DFT results

## rutile-type zinc difluoride, +2.25% shear, axes [001] and [100]
DFT-PBE results
remark: without LO-TO splitting
highest optical phonon frequency at Γ: 480 cm-1
observed: unstrained ZnF2 (rutile, P42/mnm): highest zone-centre phonon 522 cm⁻¹ (single crystal, B2g, Raman)

## MgAl (R-3m, #166)
DFT-PBEsol results
remark: without LO-TO splitting
highest optical phonon frequency at Γ: 306 cm-1

## Ga4PAsSb2 (Cm, #8)
DFT-PBE results
remark: without LO-TO splitting
highest optical phonon frequency at Γ: 324 cm-1

## Se (P3121), +1.5% biaxial strain in the (0001) plane
PET-MAD-S 1.6+D3(BJ) (machine-learned potential) results
remark: doubtful: it relaxed to a cell whose proportions differ from the given one's by over 8%; without LO-TO splitting
highest optical phonon frequency at Γ: 225 cm-1
observed: unstrained Se (trigonal, P3121): highest zone-centre phonon 29.5 meV (A1 mode, Raman)

## ZnSnO3 (zinc metastannate) (R32, #155)
DFT-PBEsol results
remark: without LO-TO splitting
highest optical phonon frequency at Γ: 642 cm-1

## tetragonal rutile stannic oxide
DFT-PBE results
remark: without LO-TO splitting
highest optical phonon frequency at Γ: 722 cm-1
observed: highest zone-centre phonon 782 cm⁻¹ (rutile, single crystal, B2g, Raman active)

## CuPt-ordered InGaAs2, ε_biax = -1.5% in the (0001) plane, all other strains zero
DFT-PBE results
remark: without LO-TO splitting
highest optical phonon frequency at Γ: 241 cm-1

## Ga5PAsSb3 (R3m, #160)
PET-OMat-S (machine-learned potential) results
remark: without LO-TO splitting
highest optical phonon frequency at Γ: 327 cm-1